DFT results

Task: estimate the transition-state theory on rev-vdW-DF2//r2SCAN+rVV10 result for the reaction InCH3(g) + NH2* → NH(InH(CH3))* (insertion in a surface bond) at a surface Ga atom on otherwise hydrogen-covered GaN(0001) surface (H adatoms at 0.75 per surface atom, one of them on an adjacent Ga, 1.05 nm² cell) (remark: not checked against measurements; the surface rearranged as it relaxed).
Answer: log10 of the rate of crossing the barrier in s⁻¹ (from the gas at 1 Torr, per free site, 900 °C) 0.2, log10 of the rate of crossing the barrier in s⁻¹ (from the gas at 1 Torr, per free site, 1100 °C) 0.6, log10 of the rate constant of crossing the barrier in s⁻¹ (from the adsorbed state, 700 °C) -1.0, log10 of the rate constant of crossing the barrier in s⁻¹ (from the adsorbed state, 900 °C) 1.5 and log10 of the rate constant of crossing the barrier in s⁻¹ (from the adsorbed state, 1100 °C) 3.2

Task: estimate the transition-state theory on RPBE//r2SCAN+rVV10 result for the reaction H* + H* → H2(g) (recombinative desorption) at neighbouring atoms of two dimers in one row (Si-H and Si-H) on 2×1 H/Si(001) surface with one P atom dimerized with the first atom (H-free P, 2.36 nm² cell) (remark: r2SCAN+rVV10 missed its lab check on barriers).
Answer: log10 of the rate constant of crossing the barrier in s⁻¹ (400 °C) -1.4, log10 of the rate constant of crossing the barrier in s⁻¹ (600 °C) 2.2, log10 of the rate constant of crossing the barrier in s⁻¹ (800 °C) 4.5 and log10 of the rate constant of crossing the barrier in s⁻¹ (1000 °C) 6.0

Task: estimate the r2SCAN result for a vacancy of Zr next to interstitial H in HfZrO4 (space group Pc) (polar orthorhombic phase, Hf and Zr in alternate (001) planes, charge -1, C1 symmetry, atom: the defect's H, with 1 O as neighbours).
Answer: single-atom (Einstein) wavenumber (stiffest axis, with all other atoms held) 3427 cm-1, single-atom (Einstein) wavenumber (middle axis, with all other atoms held) 995 cm-1 and single-atom (Einstein) wavenumber (softest axis, with all other atoms held) 546 cm-1

Q: What does r2SCAN+rVV10 give for the 180° polarization domain wall on the (110) plane of orthorhombic Hf0.5Zr0.5O2 (space group No. 29, Pca2_1) (with the tetragonal pattern reversed and the polar layers shifted by half a cell, cations ordered in planes that alternate along c) (remark: not checked against measurements)?
A: The change in polarization across the wall (with oxygen staying in its cation tetrahedron) is 107.8 μC/cm² and the expansion across the wall is 1 pm.

Q: What does r2SCAN give for the nearest metal to an H on metal at an O vacancy holding two H (charge 0) in a-InGaZnO (In:Ga:Zn = 4:1:1) (remark: such values missed their lab check, which had only other elements; a learned potential made the glass; most sites include a lasting rearrangement of the glass)?
A: The size of the quadrupole coupling C_Q of ¹¹⁵In (mean over 5 sites where that is In) is 195 MHz, the size of the quadrupole coupling C_Q of ¹¹⁵In (lowest of 5 sites where that is In) is 75 MHz, the size of the quadrupole coupling C_Q of ¹¹⁵In (highest of 5 sites where that is In) is 259 MHz and the scatter (1σ) of the size of the quadrupole coupling C_Q of ¹¹⁵In (over 5 sites where that is In) is 71 MHz.

Task: estimate the rev-vdW-DF2 result for an adlayer of CO on Ru(0001) (1.02 nm² cell) (remark: a forced packing, past saturation).
Answer: work function (17.7 per nm²) 7.14 eV and mean Bader charge per adsorbate (17.7 per nm²) -0.21 e

Q: What does rev-vdW-DF2 give for the reaction CHNH2* → CNH2* + H* on Mo/N-terminated β-Mo2N(001)?
A: The C-H distance in the transition state (breaking bond) is 1.42 Å, the magnitude of the transition state's imaginary frequency (rigid slab) is 660 cm-1, the net Bader charge on the adsorbate in the transition state is -0.84 e and the zero-point correction to the forward barrier is -0.13 eV.

Q: What does DD-RSH-CAM give for Ti on Zr's site in ZrO2 (space group Pca21) (remark: less sure for a partly filled d or f shell; this method missed its lab check)?
A: The transition level above valence band (0/-1) is 4.14 eV, the transition level below conduction band (0/-1) is 2.33 eV, the transition level above valence band (-1/-2) is 5.57 eV and the transition level below conduction band (-1/-2) is 0.90 eV.

Task: estimate the ωB97M-V//ωB97X-D3(BJ) result for gaseous IrOBr2 (name: dibromooxoiridium).
Answer: Ir 5d share of the extra electron's orbital in the relaxed anion 49 %, O 2p share of the extra electron's orbital in the relaxed anion 25 %, Br 4p share of the extra electron's orbital in the relaxed anion 24 % and root-mean-square radius of the extra electron's orbital in the relaxed anion 1.8 Å

Task: estimate the r2SCAN result for an O atom (bonded to 1 In and 3 Zn; 1.91 Å from the defect) at interstitial H (charge -1; as a hydroxyl; nearest metals Zn at 2.4 Å, Zn at 2.5 Å, Zn at 2.6 Å, Zn at 2.6 Å and Zn at 2.7 Å) in amorphous oxide of In and Zn in the atomic ratio 1:3 (remark: not checked against measurements; a learned potential made the glass; it may ionize in a larger cell; metals trap two of the electrons, and in HSE06 such forms are almost never as stable as charge +1; without the cell's charged background, about 0.2 eV higher per unit of positive charge; with the core hole its sign may differ).
Answer: initial-state O 1s binding-energy shift (relative to its element's mean in the defect-free film) 0.12 eV and initial-state O 1s binding-energy shift (relative to the same atom without the defect) 0.00 eV

Task: estimate the r2SCAN+rVV10 result for the reaction PH2* → PH* + H* (decomposition of an adsorbed fragment; the group's H moves to a surface Si atom that is two bonds from its site, and its P atom bonds to a surface Si atom that is two bonds from its site) at the two atoms of one dimer (Si-PH2 and Si-H) on otherwise bare Si(001)-(2×1) strained +3.0% in plane (in-plane supercell area 2.51 nm²) (remark: this method missed its lab check on barriers; a bare dimer is flat rather than buckled in some state; a spin crossing wasn't calculated; on this stretched face a flat dimer may be lower).
Answer: activation barrier (from the start of the path) 0.82 eV and overall barrier (largest rise from any state to a later one) 0.82 eV

Q: What does r2SCAN give for an extra Ca atom in organosilicate glass (SiCOH) with one methyl group to three Si (charge +1, mean over cells' lowest sites) (remark: this method missed its lab check; the glass is a bond-switching model)?
A: The distance from Ca to its nearest atom is 2.18 Å.

Task: estimate the r2SCAN result for the strontium–hydrogen complex (Sr_Hf–H_i) in monoclinic hafnium oxide (charge -1, C1 symmetry, atom: the defect's H, with 1 O, 1 Hf and 1 Sr as neighbours).
Answer: distance H···O (to the nearest acceptor that the O-H faces) 1.95 Å, distance O···O (to the nearest acceptor that the O-H faces) 2.54 Å and angle O-H···O (to the nearest acceptor that the O-H faces) 117 degrees

Q: What does r2SCAN give for the stacking fault on (0 0 1) with displacement vector 1/4[1 1 0] in C54 TiSi2 (with a the shortest axis and c the longest)?
A: The radius of the largest interstitial hole, to the nearest nucleus is 1.76 Å.

Q: What does r2SCAN give for gold (space group Fm-3m) (remark: not checked against measurements)?
A: The bulk ballistic conductance per area at 300 K (along [001]) is 0.867 ×10¹⁵ S/m².

Q: What does r2SCAN+rVV10 give for a 5-layer stack of WSe2 in AbA BcB AbA BcB CbC stacking (sites lettered from the bottom, anions in capitals) (remark: not checked against measurements)?
A: The valence band maximum relative to the vacuum above (at Γ) is -5.085 eV, the share of the valence band maximum on layer 1 from the bottom is 5 %, the share of the valence band maximum on layer 2 from the bottom is 25 %, the share of the valence band maximum on layer 3 from the bottom is 34 %, the share of the valence band maximum on layer 4 from the bottom is 29 % and the share of the valence band maximum on layer 5 from the bottom is 7 %.

Q: What does DD-PBE0 on HSE06 geometries give for a vacancy of Si in HfSiO4 (space group I41/amd) (charge -2, spin 1, about C2 symmetry) (remark: this charge is never the stable one)?
A: The net spin on all the Hf atoms is -0.02 electrons, the net spin on all the O atoms is 2.00 electrons and the net spin on all the Si atoms is 0.02 electrons.

Task: estimate the rev-vdW-DF2//r2SCAN+rVV10 result for NH3 adsorbed on Mo(110) (clean surface) (in-plane cell area 1.12 nm²) (remark: this method missed its lab check on desorption).
Answer: molecular adsorption energy (negative if bound) -1.12 eV

Q: What does DD-PBE0 on HSE06 geometries give for the carbon–phosphorus complex (C_Si–P_Si) in beta-silicon nitride (space group P63/m) (charge 0, spin 1/2, about C1 symmetry, nucleus: P with 4 N at 1.54 to 1.69 Å, part of the defect, 3.36 Å from the atom with the most spin)?
A: The net spin on the atom (in its Voronoi cell) is 0.005 electrons.

Task: estimate the r2SCAN-D4//ωB97X-D3(BJ) result for gaseous SiH3Et (name: ethylsilane) (remark: not checked against measurements).
Answer: vertical ionization energy 10.54 eV and adiabatic ionization energy 9.51 eV

Q: What does PBEsol on HSE06 geometries give for a silicon substitutional on nitrogen (Si_N) in wurtzite aluminum nitride (q = 0, S = 1/2, approximately C1 symmetry)?
A: The net spin on all the Al atoms is 0.26 electrons, the net spin on all the N atoms is 0.31 electrons and the net spin on all the Si atoms is 0.44 electrons.

Task: estimate the r2SCAN+rVV10 result for F-substituted, OH-terminated amorphous InGaZnO4 (rearranged, 3.4 OH nm⁻² replaced) (1.16 nm² slab cell) (remark: one patch of a glass that a learned potential made).
Answer: number of broken back bonds in the cell 0.0

Q: What does PBEsol give for lanthanum oxide (space group P-3m1) (A-type structure, in shear on (10-11) along [-12-10], other stresses relaxed) (remark: the same calculation in r2SCAN missed its lab check; the indices depend on the axes' setting, which may be turned 180° about c from the usual one)?
A: The ideal shear strength (first peak of the true stress) is 4.60 GPa.

Task: estimate the rev-vdW-DF2 result for an adlayer of atomic Si on Si-terminated Mo3Si(110) (1.35 nm² cell) (remark: not checked against measurements; at best metastable in rev-vdW-DF2).
Answer: mean formation energy per adsorbate (20.7 per nm², against SiH4(g) and H2(g)) -0.07 eV

Task: estimate the rev-vdW-DF2 result for the elementary step CH2CH* → C2H2* + H* at the Al/Sc-terminated (111) surface of Al3Sc (remark: not checked against measurements).
Answer: reaction energy (each species adsorbed separately) -0.28 eV

Task: estimate the B3LYP-D4/C-PCM result for the cleavage of the Si-N bond in SiF3-NHSiH3 (a Si3N4 model cluster) by aqueous F⁻ (1 further explicit water, etchant at 1 mol/L, associative path) (remark: this method missed its lab check; another path, with a much lower barrier, may be taken instead; with so few waters the separated reactants lie too high, so the etchant seems too reactive; ωB97M-V's Si-N barriers are far below those from measured etch rates).
Answer: Gibbs energy rise at 25 °C (between the two points that set ωB97M-V's barrier) 76.1 kJ/mol

Q: What does r2SCAN give for a ruthenium self-interstitial (Ru_i) in Al3Ru2 (space group I4/mmm) (remark: not checked against measurements; uses lower magnetic states in which it wasn't relaxed)?
A: The effective formation energy (stoichiometric crystal at 300 °C) is 6.39 eV.

Q: What does r2SCAN give for a Zn atom (bonded to 4 O; 2.66 Å from the defect) at interstitial H (charge -1; as a hydroxyl; nearest metals In at 2.5 Å, Zn at 2.7 Å, In at 2.7 Å, In at 2.8 Å and Zn at 3.1 Å) in a-InGaZnO (In:Ga:Zn = 3:1:1) (remark: such values missed their lab check; a learned potential made the glass; it may ionize in a larger cell; metals trap two of the electrons, and in HSE06 such forms are almost never as stable as charge +1)?
A: The quadrupole coupling C_Q of ⁶⁷Zn is 21.6 MHz and the field-gradient asymmetry η is 0.68.

Task: estimate the r2SCAN+rVV10 result for the reaction SiH2I2 → SiH2I* + I* at a full inhibitor layer of aniline (bound by aniline → C6H6N* + ½ H2; 2.0 per nm²), less one molecule per cell, on W(110) (clean surface) (in-plane cell area 1.48 nm²) (remark: not checked against measurements; other bonds change too).
Answer: reaction energy (from the separated reactants to the adsorbed products) -5.40 eV

Task: estimate the r2SCAN result for a vacancy of Si in α-quartz SiO2 (space group P3221) (charge -4) (remark: such values missed their lab check; an unsure alignment; the frozen core may make Si's shifts 10 to 20% too large).
Answer: initial-state Si 2p binding-energy shift from the perfect crystal (one atom 6.0 Å from the defect's centre) -3.82 eV

Task: estimate the binary-encounter-Bethe (BEB) theory on Hartree-Fock orbitals with an ωB97M-V threshold result for gaseous SnMe3(OCH2CF3) (name: trimethyl(2,2,2-trifluoroethoxo)tin) (remark: not checked against measurements).
Answer: total electron-impact ionization cross section at 10 eV 0.0505 Å², total electron-impact ionization cross section at 12 eV 0.443 Å², total electron-impact ionization cross section at 15 eV 1.52 Å², total electron-impact ionization cross section at 20 eV 5.14 Å², total electron-impact ionization cross section at 30 eV 11.5 Å² and total electron-impact ionization cross section at 50 eV 17.5 Å²

Q: What does PBEsol give for diffusion of copper along the Σ3 (111)[1-10] symmetrical tilt grain boundary in face-centered cubic aluminum (remark: the same calculation in r2SCAN missed its lab check)?
A: The activation energy including any defect formation (along [1-10]) is 1.20 eV, the activation energy including any defect formation (along [11-2]) is 1.20 eV, the activation energy in the easiest direction minus the bulk's is -0.14 eV and the activation energy in the easiest direction minus the bulk's, plus the segregation energy is -0.13 eV.